{"formula": "BiGaO3", "sg": "R3c", "xc": "HSE06", "calculated minimum direct band gap [eV]": 4.46}